Computed values

* manganese monoselenide (MnSe) (Fm-3m): PBE (remark: doubtful: it includes the strain energy of another functional's geometry) enthalpy of formation -0.26 eV per atom; vs measured: MnSe (α, Fm-3m): formation enthalpy = -171.5 kJ/mol (298.15 K)